| formula | symmetry | case | theory | remark | result |
|---|---|---|---|---|---|
| rock-salt GeC | Fm-3m | - | r²SCAN+D3(BJ) | - | density of electronic states g(E) within roughly 0.2 eV on either side of the Fermi level 0.396 states/eV per atom; average Fermi velocity 7.155 10⁵ m/s |
| orthorhombic PdNiSi$_{2}$ | #31 | - | RPBE | - | density of electronic states g(E) within roughly 0.2 eV on either side of the Fermi level 0.248 states/eV per atom |
| cubic TiCo$_{2}$Be (110) | #225 | 5.9 Å film | PBE | - | density of electronic states g(E) within roughly 0.2 eV on either side of the Fermi level 0.871 states/eV per atom |
| orthorhombic Mn$_{2}$Ru$_{3}$ (001) | #71 | 6.6 Å film | PBE | not the ground state | density of electronic states g(E) within roughly 0.2 eV on either side of the Fermi level 1.345 states/eV per atom; spin polarisation near the Fermi level 19.55 %; maximum spin magnetic moment on a single atom 2.238 μ_B |
| orthorhombic ditungsten carbide (W$_{2}$C) | #60 | (010) facet, 9.1 Å film | RPBE | - | density of electronic states g(E) within roughly 0.2 eV on either side of the Fermi level 0.539 states/eV per atom |
| tetragonal HfZr$_{2}$N$_{3}$ | #139 | - | PBE | - | density of electronic states g(E) within roughly 0.2 eV on either side of the Fermi level 0.301 states/eV per atom |
| orthorhombic LaYTe$_{6}$ | #38 | two-dimensional crystal, 2 layers | LDA | - | density of electronic states g(E) within roughly 0.2 eV on either side of the Fermi level 0.244 states/eV per atom |
| Li2CuO2 | Immm | - | PBEsol | - | density of electronic states g(E) within roughly 0.2 eV on either side of the Fermi level 0.604 states/eV per atom |
| orthorhombic vanadium(III) oxychloride (VOCl) | #59 | two-dimensional crystal, 2 layers | PBE+D3(BJ) | - | density of electronic states g(E) within roughly 0.2 eV on either side of the Fermi level 0.742 states/eV per atom; spin polarisation near the Fermi level 100 %; maximum spin magnetic moment on a single atom 1.494 μ_B |
| rhombohedral TiTaC$_{2}$ (11$\bar{2}$0) | #166 | 6.2 Å film | WC | - | density of electronic states g(E) within roughly 0.2 eV on either side of the Fermi level 0.600 states/eV per atom |
| L21 Ni$_{2}$MnIn (110) | - | 4.2 Å film | PBEsol | - | density of electronic states g(E) within roughly 0.2 eV on either side of the Fermi level 0.701 states/eV per atom; spin polarisation near the Fermi level -14.62 %; maximum spin magnetic moment on a single atom 3.561 μ_B |
| tetragonal TaNiAl$_{2}$ | #119 | - | LDA | - | density of electronic states g(E) within roughly 0.2 eV on either side of the Fermi level 0.751 states/eV per atom; average Fermi velocity 3.194 10⁵ m/s; Voigt–Reuss–Hill shear modulus 53.07 GPa; Hill-averaged Young's modulus 144.3 GPa; C11 212.7 GPa; C12 181.7 GPa |
| rock-salt niobium carbide | - | - | r2SCAN | - | density of electronic states g(E) within roughly 0.2 eV on either side of the Fermi level 0.345 states/eV per atom; average Fermi velocity 8.575 10⁵ m/s |
| B2 HfCo (110) | #221 | 13.2 Å film | PBEsol | not the ground state | density of electronic states g(E) within roughly 0.2 eV on either side of the Fermi level 0.786 states/eV per atom; spin polarisation near the Fermi level 3.31 %; maximum spin magnetic moment on a single atom 0.698 μ_B |
| orthorhombic Ti$_{9}$Se$_{2}$ (010) | #55 | 7.7 Å film | PBEsol | - | density of electronic states g(E) within roughly 0.2 eV on either side of the Fermi level 1.535 states/eV per atom |
| L10 FePd | P4/mmm | (110) surface, 9.6 Å film | AM05 | - | density of electronic states g(E) within roughly 0.2 eV on either side of the Fermi level 0.901 states/eV per atom; spin polarisation near the Fermi level -68.51 %; maximum spin magnetic moment on a single atom 3.195 μ_B |
| tetragonal LaRhSi$_{3}$ (100) | #107 | 4.2 Å film | PBEsol | doubtful | density of electronic states g(E) within roughly 0.2 eV on either side of the Fermi level 0.708 states/eV per atom |
| FeB-type hafnium monosilicide (001) | - | 10.4 Å film | LDA | - | density of electronic states g(E) within roughly 0.2 eV on either side of the Fermi level 0.626 states/eV per atom |
| tetragonal RhCu$_{2}$ | #139 | - | PW91 | - | density of electronic states g(E) within roughly 0.2 eV on either side of the Fermi level 1.075 states/eV per atom; average Fermi velocity 3.177 10⁵ m/s |
| hexagonal HfAl | #187 | - | PBEsol | - | density of electronic states g(E) within roughly 0.2 eV on either side of the Fermi level 1.074 states/eV per atom; average Fermi velocity 3.765 10⁵ m/s |
| fluorite-type cobalt disilicide (111) | - | 9.3 Å film | PBEsol | - | density of electronic states g(E) within roughly 0.2 eV on either side of the Fermi level 0.716 states/eV per atom |
| silver (Ag) | - | thin film exposing the (10$\bar{1}$0) face, about 7 Å thick | PBEsol | doubtful | density of electronic states g(E) within roughly 0.2 eV on either side of the Fermi level 0.267 states/eV per atom |
| monoclinic GaTaTe$_{4}$ | #10 | two-dimensional crystal, 1 layer | PBE+D3(BJ) | - | density of electronic states g(E) within roughly 0.2 eV on either side of the Fermi level 0.386 states/eV per atom |
| tetragonal niobium digermanide (NbGe$_{2}$) | #139 | - | PBE | - | density of electronic states g(E) within roughly 0.2 eV on either side of the Fermi level 0.304 states/eV per atom; average Fermi velocity 7.035 10⁵ m/s |
| Cu | - | (111) film, about 10 Å thick, with Sb for the outermost Cu | r2SCAN | - | density of electronic states g(E) within roughly 0.2 eV on either side of the Fermi level 0.329 states/eV per atom |
| tetragonal ordered Si$_{1.5}$Ge$_{0.5}$C (100) | #119 | 4.9 Å film | PBE | - | density of electronic states g(E) within roughly 0.2 eV on either side of the Fermi level 0.342 states/eV per atom |
| monoclinic ordered In$_{0.5}$Al$_{0.5}$BSb$_{2}$ | #8 | - | PBE+D3(BJ) | - | density of electronic states g(E) within roughly 0.2 eV on either side of the Fermi level 0.121 states/eV per atom |
| tetragonal BaNiS$_{2}$ | #129 | - | rSCAN | doubtful | density of electronic states g(E) within roughly 0.2 eV on either side of the Fermi level 0.404 states/eV per atom |
| orthorhombic ordered Zr$_{0.5}$Ti$_{0.5}$Si$_{2}$ (010) | #38 | 3.6 Å film | revPBE | - | density of electronic states g(E) within roughly 0.2 eV on either side of the Fermi level 0.966 states/eV per atom |
| orthorhombic IrCo$_{2}$ (100) | #71 | 3.9 Å film | PBE | doubtful | density of electronic states g(E) within roughly 0.2 eV on either side of the Fermi level 2.425 states/eV per atom |
| HfZrSi2 | - | (001) film, about 12 Å thick (on the ordered crystal's own axes), with Nb for the outermost Zr | r2SCAN | - | density of electronic states g(E) within roughly 0.2 eV on either side of the Fermi level 0.454 states/eV per atom |
| Mg2PtSi | - | (10-10) film, about 7 Å thick (on the ordered crystal's own axes), with In for the outermost Mg | PBEsol | - | density of electronic states g(E) within roughly 0.2 eV on either side of the Fermi level 0.433 states/eV per atom |